Computed values

When LaMg₂Pd₂Si₄Y in C222 is calculated with DFT (r2SCAN), the density is 5.366 g cm⁻³, the average nearest-neighbor distance is 2.598 Å, the unit-cell parameter a is 5.847 Å, the unit cell dimension b is 10.87 Å, the c lattice constant is 5.858 Å and the mean interatomic distance between lanthanum and its 16 nearest neighbouring atoms is 3.287 Å.